4H-SiC (space group P6₃mc, No. 186), beryllium dopant on a silicon site paired with an interstitial oxygen atom, 4H polytype, charge -2, on the Si site with 4 C at 1.89 to 1.90 Å, atom: Be with 1 O at 1.53 Å and 3 C at 1.86 to 1.87 Å, part of the defect by PBEsol ΔSCF on r2SCAN geometries (remark: such values missed their lab check, which had only other elements) → Be 1s core-level binding energy shift relative to substitutional Be on the Si site in charge state -2 -0.05 eV
cubic diamond (C), beryllium at a substitutional site paired with sulfur at a substitutional site, charge 0, atom: Be with 3 C at 1.61 Å and 1 S at 1.76 Å, part of the defect by r2SCAN ΔSCF (remark: such values missed their lab check, which had only other elements; one k-point can split like atoms by about 0.3 eV) → Be 1s core-level binding energy shift relative to substitutional Be on the C site in charge state -2 3.19 eV